Simulation summary

Q: What does RPBE give for the tetragonal YAu₂ (110) surface in I4/mmm, no. 139 (remark: on (110), next to Y)?
A: The RPBE activation energy for CO₂ dissociation from the gas phase is 1 eV, the RPBE energy barrier for CO₂ dissociation from the molecularly adsorbed state is 1.49 eV, the transition-state energy ETS for dissociative adsorption of CO₂ with the RPBE functional is 1.00 eV and the dissociative chemisorption energy of CO₂ with fragments on neighbouring sites at the RPBE level is 0.81 eV.

Q: What does RPBE give for the rhombohedral Mg₂Cu₃Ga (101̄1) surface in R3̄m, no. 166 (remark: on the Mg side of (10−11), nearest to Cu and Mg)?
A: The RPBE activation energy for CO₂ dissociation from the gas phase is 0.13 eV, the RPBE energy barrier for CO₂ dissociation from the molecularly adsorbed state is 0.86 eV, the transition-state energy ETS for dissociative adsorption of CO₂ with the RPBE functional is 0.13 eV and the dissociative chemisorption energy of CO₂ with fragments on neighbouring sites at the RPBE level is -0.23 eV.